Relaxed structures from a DFT study of Rh on Si's site at the perfect screw dislocation in Si (Fd-3m)

They can include metastable forms and reference structures, such as a clean host or a free molecule. Learned potentials proposed many of the starting structures, and made any amorphous part.

The defect in the dipole's cell (RhSi575, net moment 1 μB), relaxed in r2SCAN:
576
Lattice="20.3435 -18.8596 1.9249 19.8426 18.8596 -1.9245 0 0 15.3992" pbc="T T T"
Si 28.889 9.814 -0.946
Si 13.283 8.97 -0.695
Si 26.655 9.074 -0.723
Si 13.279 6.613 -0.628
Si 15.501 9.781 -0.559
Si 24.413 13.009 -0.571
Si 17.764 5.877 -0.46
Si 24.438 5.926 -0.519
Si 19.974 9.039 -0.491
Si 22.196 9.844 -0.53
Si 15.499 12.142 -0.535
Si 22.189 12.203 -0.484
Si 19.982 6.683 -0.445
Si 17.721 12.934 -0.45
Si 17.793 3.522 -0.317
Si 17.699 15.289 -0.324
Si 19.911 16.105 -0.298
Si 19.852 18.457 -0.054
Si 13.571 -0.453 0.049
Si 15.736 0.364 -0.027
Si 39.06 0.386 0.001
Si 5.597 0.441 0.078
Si 28.791 0.547 0.29
Si 24.645 -3.504 0.398
Si 13.504 -2.813 0.36
Si 5.485 2.786 0.354
Si 34.508 3.468 0.372
Si 26.865 -2.692 0.541
Si 32.282 2.673 0.499
Si 11.319 -3.703 0.645
Si 7.717 3.51 0.606
Si 11.306 -6.023 0.721
Si 7.709 5.885 0.701
Si 29.143 -6.668 0.836
Si 29.994 6.704 0.891
Si 30.013 9.054 0.945
Si 9.054 -6.686 1.048
Si 9.924 6.654 1.047
Si 9.924 9.018 0.967
Si 31.357 -5.894 1.178
Si 27.75 6.016 1.198
Si 12.16 9.764 1.187
Si 25.545 9.851 1.249
Si 31.348 -3.518 1.268
Si 12.205 2.679 1.35
Si 27.714 3.698 1.296
Si 14.409 5.847 1.345
Si 25.545 12.215 1.306
Si 6.764 -2.665 1.379
Si 16.632 6.648 1.438
Si 23.323 6.708 1.416
Si 16.625 9.005 1.383
Si 23.318 9.065 1.38
Si 18.847 9.806 1.432
Si 14.379 12.916 1.381
Si 4.546 -3.487 1.499
Si 33.578 -2.789 1.512
Si 14.427 3.488 1.494
Si 21.104 5.903 1.489
Si 18.839 12.161 1.47
Si 21.057 12.967 1.464
Si 10.287 -0.55 1.603
Si 18.916 2.736 1.643
Si 25.544 2.797 1.559
Si 21.127 3.547 1.625
Si 21.03 15.321 1.599
Si 33.473 -0.444 1.782
Si 23.335 -0.382 1.924
Si 2.198 0.416 1.901
Si 12.406 0.354 1.883
Si 18.99 0.385 1.907
Si 25.499 0.435 1.851
Si 35.699 0.362 1.898
Si 16.783 -0.432 1.956
Si 6.678 -0.339 2.025
Si 19.134 -16.123 2.161
Si 21.352 -15.307 2.19
Si 21.277 -3.541 2.21
Si 16.832 -2.785 2.186
Si 35.645 2.704 2.246
Si 21.341 -12.953 2.327
Si 19.086 -6.703 2.338
Si 21.304 -5.895 2.348
Si 14.62 -3.59 2.291
Si 23.487 -2.724 2.257
Si 4.355 3.574 2.278
Si 16.875 -12.224 2.369
Si 23.561 -12.15 2.404
Si 16.872 -9.865 2.422
Si 23.562 -9.791 2.437
Si 19.093 -9.06 2.379
Si 14.632 -5.946 2.42
Si 14.653 -13.03 2.46
Si 25.788 -6.628 2.512
Si 10.155 -2.774 2.513
Si 12.412 -9.092 2.626
Si 25.782 -8.984 2.575
Si 12.417 -6.743 2.632
Si 28.039 -3.494 2.583
Si 31.143 3.487 2.576
Si 28.025 -5.862 2.7
Si 8.813 2.868 2.653
Si 31.149 5.851 2.714
Si 28.802 0.562 2.812
Si 8.711 0.562 2.929
Si 28.887 9.841 2.923
Si 7.935 -5.867 3.041
Si 11.058 5.851 3.041
Si 32.507 -6.745 3.1
Si 28.9 2.867 3.108
Si 7.947 -3.498 3.156
Si 30.248 -2.769 3.219
Si 11.061 3.484 3.182
Si 13.283 6.636 3.229
Si 26.653 6.725 3.181
Si 13.276 8.999 3.162
Si 26.658 9.081 3.16
Si 24.434 5.934 3.344
Si 15.504 9.779 3.293
Si 22.193 9.837 3.319
Si 15.499 12.134 3.317
Si 24.409 12.998 3.269
Si 34.711 -3.588 3.426
Si 17.757 5.872 3.389
Si 19.978 6.677 3.403
Si 19.971 9.033 3.357
Si 22.187 12.195 3.364
Si 17.718 12.938 3.401
Si 36.925 -2.786 3.54
Si 3.396 -2.719 3.48
Si 15.567 2.7 3.477
Si 17.784 3.514 3.531
Si 24.444 3.58 3.481
Si 17.697 15.293 3.528
Si 22.239 2.768 3.577
Si 19.908 16.106 3.556
Si 26.77 -0.34 3.72
Si 3.244 -0.378 3.816
Si 36.879 -0.433 3.768
Si 15.608 0.357 3.831
Si 22.292 0.417 3.838
Si 32.499 0.358 3.837
Si 39.084 0.384 3.825
Si 19.838 18.456 3.819
Si 13.383 -0.459 3.931
Si 20.102 -0.403 3.862
Si 5.409 0.435 3.896
Si 22.486 -16.093 4.09
Si 18.022 -15.347 4.128
Si 17.951 -3.57 4.127
Si 20.162 -2.755 4.106
Si 30.382 -0.548 4.132
Si 24.636 -3.488 4.243
Si 13.491 -2.804 4.209
Si 5.469 2.795 4.204
Si 34.517 3.485 4.24
Si 18.003 -12.99 4.272
Si 24.684 -12.932 4.331
Si 20.223 -12.181 4.263
Si 20.218 -9.824 4.306
Si 22.44 -9.018 4.348
Si 15.755 -6.729 4.333
Si 22.436 -6.659 4.298
Si 17.972 -5.925 4.257
Si 13.538 -12.245 4.435
Si 15.756 -9.086 4.364
Si 24.659 -5.85 4.393
Si 26.855 -2.666 4.362
Si 32.298 2.676 4.4
Si 26.907 -12.15 4.503
Si 13.538 -9.892 4.503
Si 26.908 -9.795 4.516
Si 11.26 -3.527 4.46
Si 7.655 3.685 4.491
Si 11.266 -5.901 4.559
Si 7.668 6.005 4.566
Si 29.146 -6.685 4.69
Si 30.02 6.649 4.709
Si 29.138 -9.043 4.763
Si 9.928 9.027 4.819
Si 30.021 9.013 4.778
Si 9.048 -6.659 4.914
Si 9.92 6.668 4.893
Si 31.399 -6.021 5.012
Si 31.413 -3.703 5.083
Si 27.804 5.884 5.05
Si 12.157 9.777 5.065
Si 25.531 9.874 5.104
Si 6.774 -2.699 5.202
Si 12.214 2.649 5.228
Si 27.813 3.51 5.158
Si 14.408 5.834 5.193
Si 16.625 9.002 5.236
Si 23.312 9.067 5.234
Si 25.53 12.227 5.162
Si 14.385 12.905 5.238
Si 4.551 -3.504 5.338
Si 14.434 3.471 5.348
Si 21.098 5.907 5.341
Si 16.631 6.642 5.291
Si 23.316 6.71 5.273
Si 18.849 9.805 5.281
Si 18.843 12.162 5.318
Si 21.063 12.971 5.312
Si 33.6 -2.816 5.359
Si 25.583 2.787 5.399
Si 21.04 15.328 5.446
Si 8.692 0.532 5.451
Si 18.911 2.738 5.494
Si 21.124 3.552 5.481
Si 33.671 -0.46 5.66
Si 6.573 -0.373 5.731
Si 18.971 0.386 5.735
Si 25.691 0.441 5.667
Si 16.781 -0.434 5.76
Si 23.466 -0.373 5.765
Si 2.2 0.414 5.8
Si 35.834 0.357 5.752
Si 12.302 0.323 5.878
Si 19.164 -16.126 6.011
Si 21.375 -15.315 6.04
Si 16.825 -2.785 6.027
Si 14.615 -3.596 6.136
Si 21.29 -3.53 6.064
Si 23.506 -2.716 6.116
Si 35.682 2.697 6.086
Si 4.356 3.574 6.136
Si 21.351 -12.959 6.176
Si 16.881 -12.214 6.223
Si 19.098 -9.052 6.232
Si 19.092 -6.695 6.192
Si 21.312 -5.887 6.201
Si 14.66 -13.018 6.324
Si 23.57 -12.155 6.254
Si 16.877 -9.857 6.275
Si 23.564 -9.798 6.287
Si 14.631 -5.95 6.262
Si 12.408 -9.093 6.449
Si 25.791 -9.015 6.419
Si 12.408 -6.735 6.435
Si 25.785 -6.652 6.356
Si 28.009 -3.5 6.404
Si 8.82 2.755 6.359
Si 28.01 -5.866 6.542
Si 10.164 -2.884 6.506
Si 31.133 3.473 6.459
Si 31.14 5.84 6.572
Si 30.367 -0.578 6.652
Si 10.268 -0.578 6.781
Si 28.898 9.799 6.764
Si 7.918 -5.864 6.907
Si 30.259 -2.884 6.922
Si 11.041 5.847 6.884
Si 32.503 -6.728 6.998
Si 7.917 -3.497 7.04
Si 11.028 3.479 7.004
Si 26.663 6.719 6.981
Si 13.282 8.968 7.008
Si 26.66 9.069 6.98
Si 28.928 2.757 7.101
Si 13.278 6.612 7.074
Si 15.503 9.775 7.146
Si 24.411 13.01 7.131
Si 17.763 5.878 7.242
Si 24.446 5.924 7.184
Si 19.972 9.04 7.21
Si 22.194 9.846 7.172
Si 15.502 12.133 7.174
Si 22.188 12.204 7.218
Si 34.718 -3.606 7.276
Si 3.415 -2.721 7.323
Si 15.581 2.706 7.335
Si 24.476 3.57 7.329
Si 19.981 6.684 7.257
Si 17.722 12.932 7.252
Si 36.925 -2.791 7.398
Si 22.256 2.767 7.421
Si 17.791 3.523 7.386
Si 17.702 15.286 7.378
Si 19.913 16.103 7.404
Si 32.413 0.317 7.532
Si 22.294 0.414 7.643
Si 19.854 18.455 7.647
Si 13.571 -0.454 7.75
Si 3.373 -0.377 7.675
Si 20.085 -0.401 7.689
Si 26.672 -0.37 7.712
Si 36.886 -0.442 7.66
Si 15.735 0.364 7.673
Si 39.07 0.383 7.697
Si 5.597 0.441 7.778
Si 22.488 -16.092 7.954
Si 18.045 -15.34 7.972
Si 17.944 -3.565 7.974
Si 20.156 -2.753 7.951
Si 28.794 0.53 7.992
Si 18.013 -12.987 8.12
Si 20.23 -12.18 8.109
Si 22.438 -6.663 8.148
Si 17.965 -5.922 8.106
Si 24.647 -3.503 8.097
Si 13.504 -2.814 8.061
Si 5.484 2.786 8.055
Si 34.54 3.462 8.071
Si 24.687 -12.93 8.192
Si 20.222 -9.824 8.154
Si 15.751 -9.084 8.216
Si 22.443 -9.019 8.196
Si 15.746 -6.727 8.184
Si 24.661 -5.862 8.241
Si 26.869 -2.693 8.238
Si 32.333 2.629 8.222
Si 13.527 -12.235 8.291
Si 11.319 -3.704 8.345
Si 7.716 3.51 8.306
Si 26.902 -12.128 8.402
Si 13.524 -9.87 8.352
Si 26.906 -9.778 8.394
Si 11.307 -6.024 8.422
Si 7.709 5.885 8.401
Si 29.143 -6.669 8.535
Si 29.142 -9.033 8.615
Si 30.036 6.633 8.582
Si 30.032 9.004 8.642
Si 9.924 6.655 8.748
Si 9.924 9.02 8.668
Si 9.059 -6.696 8.754
Si 31.36 -5.903 8.877
Si 27.777 5.996 8.894
Si 12.159 9.765 8.889
Si 25.547 9.847 8.95
Si 31.355 -3.528 8.966
Si 12.203 2.678 9.049
Si 27.813 3.68 8.998
Si 14.408 5.847 9.046
Si 25.546 12.212 9.005
Si 6.763 -2.663 9.081
Si 16.631 6.647 9.141
Si 23.327 6.707 9.116
Si 16.624 9.004 9.088
Si 23.319 9.064 9.079
Si 18.846 9.807 9.134
Si 14.378 12.918 9.087
Si 4.544 -3.486 9.201
Si 33.595 -2.827 9.198
Si 14.424 3.488 9.194
Si 21.107 5.903 9.188
Si 18.838 12.162 9.173
Si 21.056 12.968 9.166
Si 10.286 -0.55 9.303
Si 18.919 2.736 9.343
Si 25.607 2.793 9.263
Si 21.132 3.546 9.325
Si 21.028 15.322 9.302
Si 33.5 -0.491 9.458
Si 23.345 -0.379 9.625
Si 35.714 0.349 9.581
Si 2.199 0.416 9.602
Si 12.405 0.354 9.583
Si 18.99 0.385 9.608
Si 25.514 0.434 9.554
Si 16.783 -0.432 9.656
Si 6.676 -0.338 9.726
Si 19.158 -16.126 9.868
Si 21.369 -15.306 9.895
Si 21.28 -3.539 9.909
Si 16.832 -2.786 9.887
Si 35.658 2.688 9.946
Si 21.344 -12.952 10.03
Si 19.088 -6.702 10.038
Si 21.307 -5.894 10.048
Si 14.62 -3.592 9.991
Si 23.492 -2.723 9.957
Si 4.359 3.575 9.981
Si 16.88 -12.224 10.07
Si 23.564 -12.147 10.105
Si 16.874 -9.865 10.123
Si 23.565 -9.788 10.138
Si 19.095 -9.059 10.079
Si 14.632 -5.948 10.121
Si 14.659 -13.034 10.163
Si 25.793 -6.623 10.212
Si 10.155 -2.774 10.212
Si 12.415 -9.096 10.327
Si 25.786 -8.98 10.275
Si 12.417 -6.746 10.333
Si 28.05 -3.481 10.281
Si 28.032 -5.854 10.4
Si 8.812 2.869 10.353
Si 31.297 3.388 10.376
Si 31.181 5.792 10.44
Si 28.811 0.554 10.514
Si 8.711 0.563 10.63
Si 28.894 9.825 10.609
Si 7.935 -5.869 10.74
Si 11.058 5.852 10.741
Si 32.507 -6.743 10.803
Si 7.947 -3.499 10.855
Si 30.266 -2.748 10.909
Si 28.975 2.845 10.857
Si 11.06 3.485 10.882
Si 13.282 6.637 10.929
Si 26.666 6.713 10.874
Si 13.276 9.001 10.864
Si 26.664 9.07 10.854
Si 24.443 5.93 11.039
Si 15.502 9.784 10.996
Si 22.193 9.837 11.018
Si 15.495 12.142 11.023
Si 24.409 12.998 10.968
Si 34.71 -3.583 11.133
Si 17.757 5.87 11.088
Si 19.978 6.677 11.101
Si 19.971 9.033 11.056
Si 22.187 12.195 11.064
Si 17.715 12.941 11.104
Si 36.926 -2.786 11.242
Si 3.394 -2.718 11.182
Si 15.565 2.698 11.175
Si 17.782 3.513 11.228
Si 24.465 3.576 11.17
Si 17.692 15.297 11.233
Si 22.252 2.767 11.27
Si 19.904 16.108 11.259
Si 26.778 -0.345 11.426
Si 32.559 0.422 11.449
Si 3.242 -0.377 11.518
Si 36.877 -0.434 11.467
Si 15.607 0.356 11.53
Si 22.295 0.416 11.537
Si 39.083 0.382 11.525
Si 19.831 18.458 11.523
Si 13.381 -0.46 11.631
Si 20.105 -0.403 11.561
Si 5.407 0.437 11.597
Si 22.492 -16.094 11.796
Si 18.03 -15.351 11.828
Si 17.952 -3.571 11.827
Si 20.164 -2.755 11.805
Si 30.435 -0.501 11.82
Si 24.638 -3.489 11.942
Si 13.49 -2.805 11.909
Si 5.471 2.796 11.907
Si 34.396 3.398 11.889
Si 17.998 -12.997 11.975
Si 24.686 -12.93 12.032
Si 20.22 -12.184 11.965
Si 20.216 -9.827 12.007
Si 22.439 -9.019 12.048
Si 15.755 -6.731 12.034
Si 22.436 -6.66 11.998
Si 17.972 -5.927 11.957
Si 13.542 -12.248 12.137
Si 15.756 -9.089 12.065
Si 24.659 -5.851 12.093
Si 26.858 -2.669 12.062
Si 26.909 -12.148 12.204
Si 13.539 -9.893 12.205
Si 26.91 -9.792 12.217
Si 11.259 -3.529 12.159
Rh 32.257 2.592 12.244
Si 7.656 3.686 12.192
Si 11.266 -5.904 12.257
Si 7.669 6.006 12.266
Si 29.147 -6.678 12.39
Si 30.023 6.647 12.406
Si 29.139 -9.038 12.463
Si 9.928 9.03 12.519
Si 30.018 9.011 12.471
Si 9.051 -6.671 12.606
Si 9.921 6.671 12.593
Si 31.398 -6.007 12.71
Si 31.406 -3.683 12.783
Si 27.807 5.88 12.751
Si 12.157 9.785 12.763
Si 25.532 9.872 12.796
Si 6.773 -2.697 12.899
Si 12.214 2.649 12.927
Si 27.818 3.505 12.862
Si 14.409 5.834 12.892
Si 16.626 9.002 12.935
Si 23.314 9.065 12.929
Si 25.531 12.225 12.858
Si 14.375 12.935 12.935
Si 4.552 -3.504 13.037
Si 33.58 -2.773 13.045
Si 14.434 3.47 13.046
Si 21.098 5.906 13.036
Si 16.631 6.642 12.99
Si 23.316 6.708 12.965
Si 18.849 9.805 12.98
Si 18.843 12.163 13.017
Si 21.063 12.971 13.011
Si 25.584 2.786 13.099
Si 21.04 15.328 13.145
Si 8.692 0.532 13.151
Si 18.909 2.736 13.187
Si 21.121 3.551 13.169
Si 33.655 -0.387 13.348
Si 6.573 -0.372 13.43
Si 18.97 0.384 13.432
Si 25.694 0.441 13.369
Si 16.78 -0.435 13.459
Si 23.467 -0.375 13.465
Si 2.195 0.415 13.501
Si 35.836 0.361 13.454
Si 12.302 0.323 13.577
Si 19.158 -16.128 13.716
Si 21.371 -15.316 13.743
Si 16.825 -2.786 13.726
Si 14.614 -3.596 13.835
Si 21.289 -3.534 13.764
Si 23.506 -2.718 13.815
Si 35.62 2.697 13.763
Si 4.354 3.574 13.837
Si 21.349 -12.96 13.876
Si 16.853 -12.246 13.923
Si 19.086 -9.065 13.932
Si 19.087 -6.704 13.891
Si 21.308 -5.892 13.9
Si 14.619 -13.076 14.021
Si 23.569 -12.155 13.954
Si 16.861 -9.879 13.975
Si 23.563 -9.799 13.987
Si 14.63 -5.952 13.961
Si 12.405 -9.095 14.148
Si 25.79 -9.014 14.119
Si 12.407 -6.736 14.134
Si 25.785 -6.651 14.056
Si 28.008 -3.495 14.106
Si 8.822 2.756 14.059
Si 28.009 -5.863 14.243
Si 10.165 -2.884 14.205
Si 31.042 3.558 14.183
Si 30.368 -0.556 14.341
Si 31.11 5.9 14.308
Si 10.268 -0.578 14.48
Si 7.918 -5.864 14.597
Si 30.253 -2.864 14.624
Si 11.042 5.848 14.583
Si 32.499 -6.717 14.697
Si 7.917 -3.498 14.733
Si 11.03 3.479 14.704
Si 26.652 6.725 14.673
Si 28.886 2.794 14.844
Si 34.698 -3.563 14.976
Si 3.415 -2.72 15.022
Si 15.582 2.706 15.034
Si 24.449 3.571 15.015
Si 36.916 -2.78 15.101
Si 22.237 2.766 15.111
Si 32.393 0.354 15.236
Si 22.289 0.413 15.339
Si 3.372 -0.376 15.374
Si 20.082 -0.404 15.387
Si 26.672 -0.364 15.416
Si 36.872 -0.432 15.37
Si 22.484 -16.092 15.656
Si 18.007 -15.343 15.66
Si 17.942 -3.567 15.672
Si 20.154 -2.755 15.65
Si 18.002 -12.992 15.818
Si 20.223 -12.184 15.806
Si 22.435 -6.665 15.847
Si 17.963 -5.924 15.805
Si 24.687 -12.93 15.891
Si 20.217 -9.829 15.853
Si 15.746 -9.088 15.915
Si 22.439 -9.022 15.895
Si 15.744 -6.729 15.883
Si 24.658 -5.862 15.94
Si 13.511 -12.241 15.989
Si 26.902 -12.129 16.102
Si 13.52 -9.874 16.05
Si 26.906 -9.778 16.094
Si 29.142 -9.032 16.314
